{"formula": "TiIrO₄(100) surface", "sg": "Cmmm, no. 65", "case": "9.6 Å thick film", "xc": "DFT (PBEsol)", "mean distance to the closest neighbouring atom [Å]": 1.926, "slab thickness between the outermost nuclei [Å]": 8.800, "minimum distance between any two atoms [Å]": 1.847}
{"formula": "rock-salt ScN(110) surface", "case": "7.9 Å thick film", "xc": "DFT (PBEsol)", "mean distance to the closest neighbouring atom [Å]": 2.147, "slab thickness between the outermost nuclei [Å]": 6.149, "minimum distance between any two atoms [Å]": 2.117}
{"formula": "HgAg₃(111) surface", "sg": "Pm3̄m, no. 221", "case": "7.1 Å thick film", "xc": "DFT-LDA", "mean distance to the closest neighbouring atom [Å]": 2.852, "slab thickness between the outermost nuclei [Å]": 5.100, "minimum distance between any two atoms [Å]": 2.844}
{"formula": "hexagonal La2O2S", "sg": "P-3m1", "case": "(11-20) surface, 8.0 Å film", "xc": "DFT (PBEsol)", "mean distance to the closest neighbouring atom [Å]": 2.408, "slab thickness between the outermost nuclei [Å]": 6.117, "minimum distance between any two atoms [Å]": 2.258}
{"formula": "AlB2-type MgB₂(112̄0) surface", "sg": "P6/mmm, no. 191", "case": "9.1 Å thick film", "xc": "DFT-LDA", "mean distance to the closest neighbouring atom [Å]": 1.913, "slab thickness between the outermost nuclei [Å]": 7.802, "minimum distance between any two atoms [Å]": 1.565}
{"formula": "Ti2AgIn", "sg": "P4mm", "case": "(110) surface, 7.0 Å film", "xc": "DFT-LDA", "mean distance to the closest neighbouring atom [Å]": 2.727, "slab thickness between the outermost nuclei [Å]": 5.223, "minimum distance between any two atoms [Å]": 2.602}
{"formula": "TiMoP2", "sg": "Imm2", "case": "(010) surface, 6.6 Å film", "xc": "r2SCAN meta-GGA", "mean distance to the closest neighbouring atom [Å]": 2.443, "slab thickness between the outermost nuclei [Å]": 5.354, "minimum distance between any two atoms [Å]": 2.362}
{"formula": "BaHgO₂(112̄0) surface", "sg": "R3̄m, no. 166", "case": "6.3 Å thick film", "xc": "DFT (PBE)", "mean distance to the closest neighbouring atom [Å]": 2.145, "slab thickness between the outermost nuclei [Å]": 3.951, "minimum distance between any two atoms [Å]": 1.989}
{"formula": "MoGeSi(100) surface", "sg": "I4mm, no. 107", "case": "6.6 Å thick film", "xc": "DFT (PBE)", "mean distance to the closest neighbouring atom [Å]": 2.579, "slab thickness between the outermost nuclei [Å]": 5.091, "minimum distance between any two atoms [Å]": 2.530}
{"formula": "Ti₂PtNiSi₂(010) surface", "sg": "Pmc2₁, no. 26", "case": "7.2 Å thick film", "xc": "DFT (PBE)", "mean distance to the closest neighbouring atom [Å]": 2.435, "slab thickness between the outermost nuclei [Å]": 5.730, "minimum distance between any two atoms [Å]": 2.300}
{"formula": "TiAl(001) surface", "sg": "C2/m, no. 12", "case": "17.3 Å thick film", "xc": "DFT (PBEsol)", "mean distance to the closest neighbouring atom [Å]": 2.721, "slab thickness between the outermost nuclei [Å]": 15.05, "minimum distance between any two atoms [Å]": 2.704}
{"formula": "CsCl-type KI(110) surface", "case": "12.3 Å thick film", "xc": "DFT (PBE)", "mean distance to the closest neighbouring atom [Å]": 3.696, "slab thickness between the outermost nuclei [Å]": 9.277, "minimum distance between any two atoms [Å]": 3.653}
{"formula": "NiRu(110) surface", "sg": "P4/mmm, no. 123", "case": "10.9 Å thick film", "xc": "DFT (PBEsol)", "mean distance to the closest neighbouring atom [Å]": 2.503, "slab thickness between the outermost nuclei [Å]": 8.946, "minimum distance between any two atoms [Å]": 2.468}
{"formula": "wurtzite InSb(101̄0) surface", "sg": "P6₃mc, no. 186", "case": "11.9 Å thick film", "xc": "DFT (PBEsol)", "mean distance to the closest neighbouring atom [Å]": 2.798, "slab thickness between the outermost nuclei [Å]": 9.943, "minimum distance between any two atoms [Å]": 2.751}
{"formula": "GeBiInTe₄", "sg": "R3m, no. 160", "case": "free-standing 2D crystal, 2 ML", "xc": "rev-vdW-DF2", "mean distance to the closest neighbouring atom [Å]": 2.966, "geometric thickness (center to center of the outermost atoms) [Å]": 24.80, "avg. interlayer spacing [Å]": 13.85}
{"formula": "CoNiB(010) surface", "sg": "Ima2, no. 46", "case": "9.8 Å thick film", "xc": "DFT (PBEsol)", "mean distance to the closest neighbouring atom [Å]": 2.015, "slab thickness between the outermost nuclei [Å]": 8.858, "minimum distance between any two atoms [Å]": 1.906}
{"formula": "Hf₃CN₂(101̄0) surface", "sg": "P3̄m1, no. 164", "case": "8.3 Å thick film", "xc": "DFT-LDA", "mean distance to the closest neighbouring atom [Å]": 2.109, "slab thickness between the outermost nuclei [Å]": 6.999, "minimum distance between any two atoms [Å]": 1.998}
{"formula": "InGaSb2", "case": "(11-20) film, about 9 Å thick, with P for the outermost Sb", "xc": "DFT (PBEsol)", "mean distance to the closest neighbouring atom [Å]": 2.541, "geometric thickness (center to center of the outermost atoms) [Å]": 6.780, "distance from a substituted site to the nearest host atom in the film [Å]": 2.311}
{"formula": "NbAsP(100) surface", "sg": "C2/m, no. 12", "case": "8.0 Å thick film", "xc": "DFT (PBE)", "mean distance to the closest neighbouring atom [Å]": 2.571, "slab thickness between the outermost nuclei [Å]": 6.055, "minimum distance between any two atoms [Å]": 2.454}
{"formula": "GaInO3", "sg": "R-3", "case": "(0001) surface, 4.7 Å film", "xc": "DFT (PBEsol)", "mean distance to the closest neighbouring atom [Å]": 1.993, "slab thickness between the outermost nuclei [Å]": 3.035, "minimum distance between any two atoms [Å]": 1.991}
{"formula": "BiSI(010) surface", "sg": "Pnma, no. 62", "case": "6.2 Å thick film", "xc": "DFT (PBE)", "mean distance to the closest neighbouring atom [Å]": 2.727, "slab thickness between the outermost nuclei [Å]": 4.119, "minimum distance between any two atoms [Å]": 2.414}
{"formula": "ZrV₂CN₂(112̄0) surface", "sg": "P3m1, no. 156", "case": "6.1 Å thick film", "xc": "DFT (PBEsol)", "mean distance to the closest neighbouring atom [Å]": 1.948, "slab thickness between the outermost nuclei [Å]": 4.696, "minimum distance between any two atoms [Å]": 1.881}
{"formula": "CaF2-type CoSi₂(111) surface", "case": "6.1 Å thick film", "xc": "DFT (PBEsol)", "mean distance to the closest neighbouring atom [Å]": 2.279, "slab thickness between the outermost nuclei [Å]": 4.427, "minimum distance between any two atoms [Å]": 2.270}
{"formula": "WRuO₄(100) surface", "sg": "Cmmm, no. 65", "case": "10.2 Å thick film", "xc": "DFT (PBE)", "mean distance to the closest neighbouring atom [Å]": 1.934, "slab thickness between the outermost nuclei [Å]": 9.824, "minimum distance between any two atoms [Å]": 1.809}
{"formula": "AlSb", "sg": "R3̄m, no. 166", "case": "free-standing 2D crystal, 3 ML", "xc": "PBE+D3(BJ)", "mean distance to the closest neighbouring atom [Å]": 2.793, "geometric thickness (center to center of the outermost atoms) [Å]": 24.68, "avg. interlayer spacing [Å]": 9.274}
{"formula": "HfPtSi₂(100) surface", "sg": "Pmn2₁, no. 31", "case": "8.2 Å thick film", "xc": "DFT (PBE)", "mean distance to the closest neighbouring atom [Å]": 2.551, "slab thickness between the outermost nuclei [Å]": 6.441, "minimum distance between any two atoms [Å]": 2.485}
{"formula": "wurtzite BeO(101̄0) surface", "case": "11.7 Å thick film", "xc": "DFT (PBEsol)", "mean distance to the closest neighbouring atom [Å]": 1.598, "slab thickness between the outermost nuclei [Å]": 10.04, "minimum distance between any two atoms [Å]": 1.501}
{"formula": "Ge₂CO₂", "sg": "I4̄m2, no. 119", "case": "free-standing 2D crystal, 1-layer", "xc": "PBE+D3(BJ)", "mean distance to the closest neighbouring atom [Å]": 1.847, "geometric thickness (center to center of the outermost atoms) [Å]": 4.207, "lattice parameter a [Å]": 3.117}
{"formula": "Ti₂Ni₂GeSi(100) surface", "sg": "Pmn2₁, no. 31", "case": "5.6 Å thick film", "xc": "DFT (PBE)", "mean distance to the closest neighbouring atom [Å]": 2.399, "slab thickness between the outermost nuclei [Å]": 4.298, "minimum distance between any two atoms [Å]": 2.265}
{"formula": "PdNiGe₂(100) surface", "sg": "Pmn2₁, no. 31", "case": "5.3 Å thick film", "xc": "r2SCAN meta-GGA", "mean distance to the closest neighbouring atom [Å]": 2.358, "slab thickness between the outermost nuclei [Å]": 3.535, "minimum distance between any two atoms [Å]": 2.301}
{"formula": "MnPS₃", "sg": "C2/m, no. 12", "case": "free-standing 2D crystal, 1-layer", "xc": "rev-vdW-DF2", "remark": "not the ground state", "mean distance to the closest neighbouring atom [Å]": 2.155, "geometric thickness (center to center of the outermost atoms) [Å]": 3.243, "lattice parameter a [Å]": 6.027}
{"formula": "GaAlO₃(112̄0) surface", "sg": "R3c, no. 161", "case": "4.9 Å thick film", "xc": "DFT (PBE)", "mean distance to the closest neighbouring atom [Å]": 1.846, "slab thickness between the outermost nuclei [Å]": 4.319, "minimum distance between any two atoms [Å]": 1.770}